{"compound": "sinoite (Si₂N₂O)", "system": "Cr_{Si} defect, charge -1, spin 3/2, about C1 symmetry, nucleus: Cr with 1 O at 1.84 Å and 3 N at 1.91 to 1.92 Å, part of the defect and with the most spin", "method": "HSE06 hybrid DFT", "N↑ − N↓ in the atom's Voronoi cell [electrons]": 2.764, "integrated s spin density inside the atomic PAW sphere [electrons]": 0.024, "p contribution to the site's PAW-sphere spin magnetisation [electrons]": 0.034, "d-orbital spin population in the atom's PAW sphere [electrons]": 2.699}
{"compound": "4H-SiC", "system": "(Al_{Si}–Be_{Si}) defect complex, 4H polytype, charge 0, spin 1/2, on the hexagonal site of Si and the quasi-cubic site of Si, about Cs symmetry, nucleus: Si with 4 C at 1.87 to 1.90 Å, 1.87 Å from the atom with the most spin, mean of 2 alike, the higher in isotropic coupling's size of 2 such", "method": "r²SCAN on HSE06 geometries", "remark": "the ground state is unsure; may be spin-contaminated", "N↑ − N↓ in the atom's Voronoi cell [electrons]": 0.001}
{"compound": "zircon-type HfSiO₄", "system": "(Al_{Si}–Ti_{Hf}) defect complex, charge +2, spin 3/2, about C1 symmetry, nucleus: Hf with 8 O at 2.05 to 2.31 Å, 4.05 Å from the atom with the most spin", "method": "HSE06 hybrid DFT", "N↑ − N↓ in the atom's Voronoi cell [electrons]": -0.014, "integrated s spin density inside the atomic PAW sphere [electrons]": -0.001, "p contribution to the site's PAW-sphere spin magnetisation [electrons]": -0.001, "d-orbital spin population in the atom's PAW sphere [electrons]": -0.013}
{"compound": "wurtzite AlN", "system": "Co_{Al} defect, charge -1, spin 3/2, about C3v symmetry, nucleus: Co with 4 N at 2.02 to 2.03 Å, part of the defect and with the most spin", "method": "PBEsol on HSE06 geometries", "N↑ − N↓ in the atom's Voronoi cell [electrons]": 2.387}
{"compound": "zinc-blende GaP", "space_group": "F4̄3m, cubic", "system": "P_{Ga} defect, charge +1, spin 1/2, about C3v symmetry, nucleus: P with 4 P at 2.25 to 2.57 Å, part of the defect, 2.57 Å from the atom with the most spin", "method": "HSE06 hybrid DFT", "N↑ − N↓ in the atom's Voronoi cell [electrons]": 0.173, "integrated s spin density inside the atomic PAW sphere [electrons]": 0.101, "p contribution to the site's PAW-sphere spin magnetisation [electrons]": 0.048, "d-orbital spin population in the atom's PAW sphere [electrons]": 0.003}
{"compound": "rutile TiO₂", "space_group": "P4₂/mnm, tetragonal", "system": "Mo_{Ti} defect, charge +1, spin 1/2, about Cs symmetry, nucleus: Mo with 6 O at 1.79 to 2.09 Å, part of the defect and with the most spin", "method": "r²SCAN on HSE06 geometries", "remark": "its structure isn't quite that of the measured centre", "N↑ − N↓ in the atom's Voronoi cell [electrons]": 0.734}
{"compound": "monoclinic HfO2", "space_group": "P21/c", "system": "Nb on Hf's site next to Sc on Hf's site, charge -1, spin 1/2, about C1 symmetry, nucleus: Hf with 7 O at 2.02 to 2.26 Å, 3.39 Å from the atom with the most spin", "method": "r²SCAN on HSE06 geometries", "N↑ − N↓ in the atom's Voronoi cell [electrons]": 0.009}
{"compound": "C", "space_group": "Fd3̄m, cubic", "system": "(Mg_{C}–S_{C}) defect complex, charge +1, spin 1/2, about C3v symmetry, nucleus: C with 4 C at 1.47 to 1.57 Å, 1.47 Å from the atom with the most spin, mean of 6 alike", "method": "r²SCAN on HSE06 geometries", "N↑ − N↓ in the atom's Voronoi cell [electrons]": -0.002}
{"compound": "diamond cubic Si", "space_group": "Fd3̄m, cubic", "system": "(Al_{Si}–Au_{Si}) defect complex, charge 0, spin 1, about C3v symmetry, nucleus: Si with 3 Si at 2.34 to 2.37 Å and 1 Al at 2.43 Å, 4.05 Å from the atom with the most spin, mean of 3 alike", "method": "r²SCAN on HSE06 geometries", "remark": "the ground state is unsure", "N↑ − N↓ in the atom's Voronoi cell [electrons]": 0.036}
{"compound": "β-Ga₂O₃", "space_group": "C2/m, monoclinic", "system": "Se_{O} defect, charge +3, spin 1/2, on the O site with 3 Ga at a mean 1.91 Å, about C1 symmetry, nucleus: Se with 1 O at 1.78 Å and 3 Ga at 2.51 to 2.89 Å, part of the defect and with the most spin", "method": "r²SCAN on HSE06 geometries", "remark": "this charge is never the stable one", "N↑ − N↓ in the atom's Voronoi cell [electrons]": 0.543}
{"compound": "rutile SnO₂", "system": "(In_{Sn}–In_{Sn}) defect complex, charge -1, spin 1/2, about Cs symmetry, nucleus: Sn with 6 O at 2.01 to 2.12 Å, 2.12 Å from the atom with the most spin", "method": "PBEsol on HSE06 geometries", "N↑ − N↓ in the atom's Voronoi cell [electrons]": -0.005}
{"compound": "HfZrO4", "space_group": "Pc", "system": "F on O's site next to W on Hf's site, polar orthorhombic phase, Hf and Zr in alternate (001) planes, charge -1, spin 1, on the O site with 2 Hf and 1 Zr at a mean 2.11 Å, about C1 symmetry, nucleus: W with 5 O at 2.05 to 2.25 Å, 1 F at 2.32 Å and 1 Zr at 2.81 Å, part of the defect and with the most spin", "method": "DD-PBE0 on HSE06 geometries", "N↑ − N↓ in the atom's Voronoi cell [electrons]": 1.550}